compound, symmetry, system, theory, calculated bandgap energy [eV]
BaSb2O6, "P-31m, no. 162", -1.2% biaxial strain in the (0001) plane, r²SCAN, 4.00